{"compound": "Fm3̄m Rb₂TeCl₆(100) with a Pm3̄m AuZn(100) overlayer", "method": "r2SCAN+rVV10 with HSE06 band edges", "remark": "this method failed a lab check: a barrier's change between two metals on one substrate", "electron barrier [eV]": 0.624, "hole barrier [eV]": 2.45}
{"compound": "Fm-3m Cu(111) on I-42d CuAlS2(101), fit 2", "method": "r2SCAN+rVV10 with HSE06 band edges", "remark": "this method failed a lab check: a barrier's change between two metals on one substrate", "electron barrier [eV]": 1.69, "hole barrier [eV]": 1.45}
{"compound": "P2/c ScNbO₄(010) with a Pm3̄n Mo₃Ge(100) overlayer", "method": "r2SCAN+rVV10 with HSE06 band edges", "remark": "this method failed a lab check: a barrier's change between two metals on one substrate", "electron barrier [eV]": 0.710, "hole barrier [eV]": 4.43}
{"compound": "P6₃/mmc GaSe(0001) with a Fm3̄m Co₂MnSn(111) overlayer", "method": "r2SCAN+rVV10 with HSE06 band edges", "remark": "this method failed a lab check: a barrier's change between two metals on one substrate", "electron barrier [eV]": 0.427, "hole barrier [eV]": 1.37}
{"compound": "Pmn2₁ Cu₂HgSiSe₄(010) with a P6₃/mmc Zr(101̄0) overlayer, coincidence cell 2", "method": "r2SCAN+rVV10 with HSE06 band edges", "remark": "this method failed a lab check: a barrier's change between two metals on one substrate", "electron barrier [eV]": 0.399, "hole barrier [eV]": 0.641}
{"compound": "Cmcm Ta₃N₅(001) with a P6/mmm NbAu₂(101̄0) overlayer", "method": "r2SCAN+rVV10 with HSE06 band edges", "remark": "this method failed a lab check: a barrier's change between two metals on one substrate", "electron barrier [eV]": 0.173, "hole barrier [eV]": 2.06}
{"compound": "Pnma Cr3C(011) on Cc Cu2SnS3(010)", "method": "r2SCAN+rVV10 with HSE06 band edges", "remark": "this method failed a lab check: a barrier's change between two metals on one substrate", "electron barrier [eV]": -0.0992, "hole barrier [eV]": 0.702}
{"compound": "F4̄3m ErNiSb(110) with a Fm3̄m Ag(111) overlayer", "method": "r2SCAN+rVV10 with HSE06 band edges", "remark": "this method failed a lab check: a barrier's change between two metals on one substrate; 4f levels left out", "electron barrier [eV]": 0.206, "hole barrier [eV]": 0.192}
{"compound": "I4̄2m Cu₂ZnGeSe₄(001) with a Fm3̄m Pd(100) overlayer", "method": "r2SCAN+rVV10 with HSE06 band edges", "remark": "this method failed a lab check: a barrier's change between two metals on one substrate", "electron barrier [eV]": 0.174, "hole barrier [eV]": 0.621}
{"compound": "Pmn2₁ Cu₂CdSiS₄(010) with a Fm3̄m Ag(110) overlayer", "method": "r2SCAN+rVV10 with HSE06 band edges", "remark": "this method failed a lab check: a barrier's change between two metals on one substrate", "electron barrier [eV]": 0.995, "hole barrier [eV]": 1.36}
{"compound": "B₂O₃(011̄1) (trigonal boria type)/Cu₃Au(111) interface", "method": "r2SCAN+rVV10 with HSE06 band edges", "electron barrier [eV]": 3.41}
{"compound": "P4/nmm LaCuOSe(101) with a P6₃/mmc Ti(101̄0) overlayer", "method": "r2SCAN+rVV10 with HSE06 band edges", "remark": "this method failed a lab check: a barrier's change between two metals on one substrate", "electron barrier [eV]": 0.937, "hole barrier [eV]": 1.69}
{"compound": "Hf₂Si on Si(111)", "method": "r2SCAN with HSE06 band edges", "electron barrier [eV]": 0.522, "hole barrier [eV]": 0.597}
{"compound": "TaSe₂–1L-MoS₂ interface", "method": "r2SCAN+rVV10 with HSE06 band edges", "remark": "this method failed a lab check: a barrier's change between two contacts, against spectra", "electron barrier [eV]": 1.32, "hole barrier [eV]": 0.754}
{"compound": "Pnma LaBO₃(100) with a P4₂/mnm TaO₂(100) overlayer, coincidence cell 4", "method": "r2SCAN+rVV10 with HSE06 band edges", "remark": "this method failed a lab check: a barrier's change between two metals on one substrate", "electron barrier [eV]": 2.22, "hole barrier [eV]": 4.52}
{"compound": "I4₁/amd TiO₂(101) with a Pm3̄m RuAl(110) overlayer", "method": "r2SCAN+rVV10 with HSE06 band edges", "remark": "this method failed a lab check: a barrier's change between two metals on one substrate", "electron barrier [eV]": 0.235, "hole barrier [eV]": 3.36}
{"compound": "Pd on InGaP2(001)", "method": "r2SCAN with HSE06 band edges", "remark": "this method failed a lab check: a barrier's change between two contacts on one III–V crystal; this method failed a lab check: a barrier's change between two nitrides or other such compounds on Si or Ge", "electron barrier [eV]": 0.897, "hole barrier [eV]": 0.837}
{"compound": "Fm-3m Fe3Al(111) on P-3m1 Ge2As2Te5(0001)", "method": "r2SCAN+rVV10 with HSE06 band edges", "remark": "this method failed a lab check: a barrier's change between two metals on one substrate", "electron barrier [eV]": 0.0321, "hole barrier [eV]": 0.420}
{"compound": "R3̄m RbNdO₂(101̄4) with a P6₃/mmc NiSb(101̄1) overlayer", "method": "r2SCAN+rVV10 with HSE06 band edges", "remark": "this method failed a lab check: a barrier's change between two metals on one substrate; 4f levels left out", "electron barrier [eV]": 2.11, "hole barrier [eV]": 2.68}
{"compound": "ZrC(100)–1L-PtS₂ interface", "method": "r2SCAN+rVV10 with HSE06 band edges", "remark": "this method failed a lab check: a barrier's change between two contacts, against spectra", "electron barrier [eV]": 0.625, "hole barrier [eV]": 2.03}
{"compound": "F4̄3m ScNiBi(100) with a P6̄m2 TaN(101̄0) overlayer", "method": "r2SCAN+rVV10 with HSE06 band edges", "remark": "this method failed a lab check: a barrier's change between two metals on one substrate", "electron barrier [eV]": 0.400, "hole barrier [eV]": -0.196}
{"compound": "MgAl₂O₄(001) (spinel type)/V(110) interface", "method": "r2SCAN+rVV10 with HSE06 band edges", "electron barrier [eV]": 2.18}
{"compound": "Ru₂Si on InP(110)", "method": "r2SCAN with HSE06 band edges", "remark": "this method failed a lab check: a barrier's change between two contacts on one III–V crystal; this method failed a lab check: a barrier's change between two nitrides or other such compounds on Si or Ge", "electron barrier [eV]": 0.185, "hole barrier [eV]": 1.15}
{"compound": "HfGe2 on InGaP2(001)", "method": "r2SCAN with HSE06 band edges", "remark": "this method failed a lab check: a barrier's change between two contacts on one III–V crystal; this method failed a lab check: a barrier's change between two nitrides or other such compounds on Si or Ge", "electron barrier [eV]": 0.952, "hole barrier [eV]": 0.782}